Simulation summary

With r²SCAN with HSE06 band edges, we obtain for a Nb-on-Dy antisite (NbDy) in scheelite-type NbDyO4 (remark: further charges may be stable) a number of unpaired non-4f electrons (q = +2) of 0.00, a number of unpaired non-4f electrons (q = +1) of 1 and a number of unpaired non-4f electrons (q = 0) of 2.
With PBE0, we obtain for Hf replacing Al (HfAl) in α-Al2O3 [R-3c, No. 167] (remark: some electrons of Hf_Al(-2) may be the host's own) an E(−/2−) - E_VBM of 8.37 eV.